PBEsol gives wurtzite AlN with Sc on 16.7% of the cation sites ((0001) film at +3% biaxial strain, one quasi-random Al40Sc8N48 cell) (remark: not checked against measurements) an a-axis lattice parameter of 3.283 Å and a c lattice parameter of 4.834 Å.

r2SCAN predicts that ZrSb (P213) has an a-axis length of 5.674 Å.

r2SCAN+rVV10 predicts that cubic rocksalt (B1) AlN with calcium and silicon substituting 8.33% and 8.33% of the cations, respectively (unstressed, disorder represented by a single Al40Ca4Si4N48 quasirandom cell) (remark: not checked against measurements) has an a-axis lattice parameter of 4.100 Å.

PBEsol gives TiO2:Pb (rutile, 1 Pb_Ti + 1 V_O in 8 f.u.) (minimum-energy configuration among those examined, no residual stress, sp. gr. Cm, rutile parent-cell axes (a ≤ b)) (remark: not checked against measurements; the rutile cell is partly reconstructed) a cell length a of 4.678 Å, a unit cell parameter b of 4.678 Å, a unit cell parameter c of 2.965 Å, a V/f.u. of 32.40 Å³ and a maximum deviation of the cell angles from 90° of 2.8 deg.